crystal, case, theory, remark, result
gaseous MoOF2, 10 Pa in 100 Pa of N2, unimolecular rate theory on ωB97M-V//PBE0-D3(BJ), this method missed its lab check on main-group rates, log10 of an upper bound on the total one-step unimolecular decomposition rate in s⁻¹ (100 °C) -61.2; log10 of an upper bound on the total one-step unimolecular decomposition rate in s⁻¹ (200 °C) -45.5; log10 of an upper bound on the total one-step unimolecular decomposition rate in s⁻¹ (300 °C) -35.3; log10 of an upper bound on the total one-step unimolecular decomposition rate in s⁻¹ (400 °C) -28.2
methylated amorphous SiO2 with 2.8 Si-CH3/nm² and 1.4 OH/nm² (model of SiOCH), "reaction O-H* + SiMe2(tBu)(NMe2) → O-SiMe2(tBu)* + HNMe2 (SiMe2(tBu)(NMe2) = (tert-butyl)(dimethylamino)dimethylsilane), 1.45 nm² cell, gas at 10 Pa", transition-state theory on rev-vdW-DF2//r2SCAN+rVV10, this method missed its lab check on sticking probabilities; one patch of a glass that a learned potential made; the slab may have a lower form, "log10 of the net rate per site in s⁻¹, ignoring competing reactions (150 °C) -2.7; log10 of the net rate per site in s⁻¹, ignoring competing reactions (250 °C) -2.9; log10 of the net rate per site in s⁻¹, ignoring competing reactions (350 °C) -3.0; log10 of the net rate per site in s⁻¹, ignoring competing reactions (450 °C) -3.0"
interstitial H in amorphous In-Ga-Zn oxide (In:Ga:Zn = 1:3:6), "mean over samples, Fermi level at the conduction band minimum, against ½H2", HSE06 (relaxed in HSE06), "a learned potential made the glass; the activation energy is too high, to judge by measurements", lowest formation energy plus long-range migration barrier (charge +1) 0.51 eV
amorphous indium gallium oxide with an atomic In:Ga ratio of 3:1, "In atom (neighbours O at 2.11, 2.12, 2.14, 2.19 and 2.20 Å; nearest metal Ga at 2.91 Å; 2.12 Å from the defect) at an O vacancy (charge +1; the missing O was bonded to 1 In and 2 Ga; nearest metals Ga at 1.7 Å, In at 2.1 Å, Ga at 2.1 Å, Ga at 3.2 Å and In at 3.2 Å)", HSE06 on r2SCAN geometries, not checked against measurements; a learned potential made the glass; this method's Ga and In couplings were 30 to 70% too small in two measured radicals; the isotropic part lacks core polarization; this form is never the stable one in HSE06, isotropic ¹¹⁵In hyperfine coupling 535 MHz; principal ¹¹⁵In hyperfine value (smallest in size) 487 MHz; principal ¹¹⁵In hyperfine value (middle in size) 490 MHz; principal ¹¹⁵In hyperfine value (largest in size) 628 MHz
TiN(001)/a-Al2O3/TiN(001) (+5.2 O/nm²), O atom (bonded to 1 Ti at 1.70 Å and 1 Al at 1.84 Å with an angle of 172°; 1.9 Å into the amorphous Al2O3 from the electrode's outer plane) in a stack, LAK ΔSCF on r2SCAN geometries, "atoms' shifts narrowly missed their lab check; one small model of the interface; the stack has a lower, rebuilt form; the oxide's binding energies are probably too high", "core-level O 1s binding energy (from the Fermi level, calibrated to one measured line) 529.35 eV"
porous methylated silica glass (SiCOH) containing two CH3 groups per three Si (modeled by Si27C18O45H54), "reaction Si-O + HBr → Si-Br + H-O of one molecule with one Si-O bond, at one 1.64 Å bond picked for a low transition state, with the attacked Si bonded to 3 O and 1 C, and the leaving O to 2 Si at an angle of 133° to the bond", rev-vdW-DF2 on r2SCAN+rVV10 geometries, the same calculation in r2SCAN+rVV10 missed its lab check on reaction energies; the glass is a bond-switching model, "reaction energy (from the free gas and the empty glass, negative if favourable) 0.10 eV"
adsorbate-free Mo (110) facet, "surface Mo atom (bonded to 10 Mo, and to O of the adsorbate; 0.1 Å above the adsorbate-free surface's top heavy atom; one of 2 alike) beside intact adsorbed butanal, coverage 0.89 per nm²", r2SCAN+rVV10, -, shortest bond length Mo-Mo 2.68 Å; longest bond length Mo-Mo 3.19 Å; bond length Mo-O (to the adsorbate) 2.25 Å
stack of monoclinic HfO2(001) between TaC(001) electrodes, interface 2, HSE06, one small model of the interface; this method failed its lab check on electron barriers, hole barrier from the Fermi level to the oxide's VBM 4.69 eV